DFT results

Formula  Symmetry  Theory  Shear modulus μ [GPa]  Elastic modulus [GPa]  Poisson coefficient  Mass density [g cm⁻³]  Inverse volume compressibility [GPa]  Universal anisotropic index
Y2ZrPt2  P4/mbm  DFT (r2SCAN)  31.9  87.4  0.37  9.66  110  0.22
Mg₃HfPt₁₂  P4/mmm, No. 123  DFT (r2SCAN)  93.6  245  0.31  17.5  216  0.40